Calculated properties

We ran r2SCAN+rVV10 on orthorhombic SrBr₂·H₂O (Pnma, orthorhombic) and found that its net moment is 0.0 μB/atom.